Calculated properties

HSE06 gives orthorhombic Cs2CaICl3 (space group #71) (remark: doubtful: the cell and its end members may not have kept one structure) an E_mix (ref. Cs2CaI4 and Cs2CaCl4, both I4/mmm) of 54.50 meV atom⁻¹.